r2SCAN meta-GGA gives La3YO in Pm-3m an electronic DOS in a window of about ±0.4 eV centered on the Fermi energy of 0.927 states/eV per atom, a frequency of the highest optical mode at Γ in the computed cell of 262.7 cm^-1 and a mixing energy relative to La$_{4}$O and Y$_{4}$O in the Pm$\bar{3}$m structure of -38.82 meV/atom.
DFT (PBEsol) predicts that NbAl$_{5}$ in P6$_{3}$22 has an electronic DOS in a window of about ±0.4 eV centered on the Fermi energy of 0.571 states/eV per atom.
r2SCAN meta-GGA gives Hf$_{2}$ZrTi$_{3}$N$_{6}$ in C2/m (-0.8% uniaxial deformation along [100]) an electronic DOS in a window of about ±0.4 eV centered on the Fermi energy of 0.384 states/eV per atom, a strain energy of 0.845 meV/atom and a σ (uniaxial, tension positive) of -3.222 GPa.
SCAN gives WTi$_{5}$C$_{4}$Si$_{2}$ in P3m1 an electronic DOS in a window of about ±0.4 eV centered on the Fermi energy of 0.291 states/eV per atom.
r2SCAN meta-GGA gives rock-salt TiC in Fm$\bar{3}$m an electronic DOS in a window of about ±0.4 eV centered on the Fermi energy of 0.141 states/eV per atom.
AM05 gives MnFeSi4 in P4/mmm an electronic DOS in a window of about ±0.4 eV centered on the Fermi energy of 0.565 states/eV per atom, a spin polarization P close to the Fermi level of -4.72 % and a maximum site-projected spin moment of 0.171 μ_B.
DFT (PBEsol) predicts that LaLuCo2Si2 in Imma (remark: doubtful: two programs disagree under PBEsol) has an electronic DOS in a window of about ±0.4 eV centered on the Fermi energy of 0.693 states/eV per atom.
r2SCAN+rVV10 gives Hf2TaMoS4Se4 in C2/m (remark: not the ground state) an electronic DOS in a window of about ±0.4 eV centered on the Fermi energy of 0.229 states/eV per atom, a spin polarization P close to the Fermi level of 28.02 % and a maximum site-projected spin moment of 1.942 μ_B.
r2SCAN meta-GGA gives Ta$_{6}$CN$_{5}$ in Amm2 an electronic DOS in a window of about ±0.4 eV centered on the Fermi energy of 0.125 states/eV per atom.
AM05 predicts that Co$_{2}$PtNiAlSi in I2$_{1}$2$_{1}$2$_{1}$ (biaxially strained by -1.5% in the (100) plane, cell otherwise fixed) has an electronic DOS in a window of about ±0.4 eV centered on the Fermi energy of 0.967 states/eV per atom.
r2SCAN+rVV10 predicts that NiSn in P6$_{3}$/mmc has an electronic DOS in a window of about ±0.4 eV centered on the Fermi energy of 0.483 states/eV per atom.
PBEsol+SOC predicts that PtPdCoNi in Imma has an electronic DOS in a window of about ±0.4 eV centered on the Fermi energy of 1.423 states/eV per atom, a maximum site-projected spin moment of 1.954 μ_B and a magnitude of the largest atomic orbital magnetic moment of 0.124 μ_B.
optB86b-vdW gives Fe2CoIr6 in P-31m an electronic DOS in a window of about ±0.4 eV centered on the Fermi energy of 1.125 states/eV per atom, a spin polarization P close to the Fermi level of -5.15 %, a maximum site-projected spin moment of 2.465 μ_B and a mixing energy relative to FeIr$_{2}$ and CoIr$_{2}$ in the P$\bar{3}$m1 structure of -6.915 meV/atom.
HSEsol predicts that LuWO4 in P2/c (remark: doubtful: the run may have ended in a false, metastable or unconverged electronic or spin state) has an electronic DOS in a window of about ±0.4 eV centered on the Fermi energy of 0.218 states/eV per atom.
r2SCAN meta-GGA predicts that CaIn$_{2}$SiGe in C2/m has an electronic DOS in a window of about ±0.4 eV centered on the Fermi energy of 0.124 states/eV per atom, a frequency of the highest optical mode at Γ in the computed cell of 292.2 cm^-1 and a mixing energy relative to CaIn$_{2}$Ge$_{2}$ and CaIn$_{2}$Si$_{2}$ in the P$\bar{3}$m1 structure of 0.549 meV/atom.
r2SCAN meta-GGA predicts that Hg3Mn3Se4Te2 in P3m1 (remark: not the ground state) has an electronic DOS in a window of about ±0.4 eV centered on the Fermi energy of 0.049 states/eV per atom, a spin polarization P close to the Fermi level of 60.98 % and a maximum site-projected spin moment of 4.526 μ_B.